Si-I, Bi-vacancy complex, charge +1, spin 1, about Cs symmetry, nucleus: Si with 3 Si at 2.34 to 2.35 Å, with the most spin, mean of 2 alike; PBEsol on HSE06 geometries (remark: the ground state is unsure; not a gapped ground state in this method; the isotropic part lacks core polarization); ²⁹Si a<sub>iso</sub> -88.7 MHz; b(²⁹Si) (A∥ = a + 2b) -15.9 MHz
an extra In atom in amorphous Y2O3, mean over cells' lowest sites; HSE06 on r2SCAN geometries (remark: not checked against measurements; a learned potential made the glass); E(3+/+) - E<sub>VBM</sub> 2.89 eV; E(+/0) - E<sub>VBM</sub> 4.37 eV
the gas-phase ligand exchange Ni(CH2CHCH2)Cp + BCl3 → NiCpCl + BCl2CH2CHCH2; PBE0-D3(BJ)//ωB97X-D3(BJ) (remark: not checked against measurements); activation enthalpy at 298 K relative to the separated reactants on the triplet surface 64.2 kJ/mol
orthorhombic RhSi (#62), random distribution of silicon vacancies, 24% of Si sites, equivalent to 12.0 per 100 total lattice sites; PBEsol (remark: the lattice partly rebuilt itself on relaxing; a cell changed shape, which a film might not allow; not fully relaxed); rms displacement u<sub>rms</sub> of atoms from their lattice sites 0.73 Å; largest principal strain against the perfect crystal at equal volume, in any cell, uncertain by up to 2 points 10.7 %